Nb3Zr2N5 (space group R-3m, No. 166) (at 4.5 GPa) was studied in DFT (r2SCAN) (remark: doubtful), where its density of states within about 0.2 eV of the Fermi energy equals 0.439 states/eV per atom.
Sn2Ag3Cu3 (space group Pm, No. 6) was studied in DFT-PBEsol (remark: doubtful), where its density of states within about 0.2 eV of the Fermi energy equals 0.373 states/eV per atom.
Within DFT-PBEsol, B1 lanthanum monosulfide is found to have a density of states within about 0.2 eV of the Fermi energy of 0.539 states/eV per atom, a Fermi-surface average of v_F of 7.332 10⁵ m/s and a melting point of 2658 K. Measurements on it find a melting point of 2330 °C, or 2603 K.
Within BLYP, MoWN2 (space group P-6m2, No. 187) (+2% (0001) biaxial strain) is found to have a density of states within about 0.2 eV of the Fermi energy of 0.619 states/eV per atom, a Fermi-surface average of v_F of 5.448 10⁵ m/s, a strain-induced change in total energy of 13.82 meV/atom and an average in-plane normal stress (+ tensile, − compressive) of 10.62 GPa.
WHfN2 (space group P-3m1, No. 164) was studied in DFT (r2SCAN), where its density of states within about 0.2 eV of the Fermi energy equals 0.204 states/eV per atom.
FeCoPtNi (space group Pmmm) was studied in WC, where its density of states within about 0.2 eV of the Fermi energy equals 0.701 states/eV per atom, its spin polarization near the Fermi level equals -37.50 % and its highest spin moment of any atom equals 2.855 μ_B.
Mo2PS2 (space group R-3m, No. 166) was studied in r2SCAN+rVV10, where its density of states within about 0.2 eV of the Fermi energy equals 0.619 states/eV per atom.
Within DFT-PBE, Pt4MoTi (space group F-43m, No. 216) is found to have a density of states within about 0.2 eV of the Fermi energy of 0.982 states/eV per atom, a spin polarization near the Fermi level of -14.86 % and a highest spin moment of any atom of 0.821 μ_B.
Within DFT-PBE, Hg3Sb2 (space group Pn-3m, No. 224) is found to have a density of states within about 0.2 eV of the Fermi energy of 0.437 states/eV per atom.
VAlC2 (space group P3m1, No. 156) ((0001) plane strained biaxially by +2%, remaining dimensions unchanged) was studied in DFT-PBE, where its density of states within about 0.2 eV of the Fermi energy equals 0.231 states/eV per atom and its average in-plane normal stress (+ tensile, − compressive) equals 9.189 GPa.
InGa3N3As (space group P3m1) was studied in DFT (LDA), where its density of states within about 0.2 eV of the Fermi energy equals 0.120 states/eV per atom.
Ga3NAs2 (space group P3m1, No. 156) (+1% [0001] uniaxial strain) was studied in DFT (r2SCAN), where its density of states within about 0.2 eV of the Fermi energy equals 0.094 states/eV per atom.
Within LAK, Ta2GeSi3 (space group Amm2, No. 38) is found to have a density of states within about 0.2 eV of the Fermi energy of 0.255 states/eV per atom.
LaPtCdCu (space group F-43m) was studied in DFT-PBEsol, where its density of states within about 0.2 eV of the Fermi energy equals 0.482 states/eV per atom and its Fermi-surface average of v_F equals 5.975 10⁵ m/s.
Within revPBE, NbVSi2 (space group Pmmm, No. 47) is found to have a density of states within about 0.2 eV of the Fermi energy of 0.642 states/eV per atom and a Fermi-surface average of v_F of 4.940 10⁵ m/s.
Within DFT-PBEsol, AlLiPI (space group P63mc, No. 186) (+2% (0001) biaxial strain) (remark: doubtful) is found to have a density of states within about 0.2 eV of the Fermi energy of 0.160 states/eV per atom.